ZrHf₂N₄ in #160
functional: rev-vdW-DF2
remark: doubtful: it includes the strain energy of another functional's geometry
formation enthalpy: -1.84 eV/atom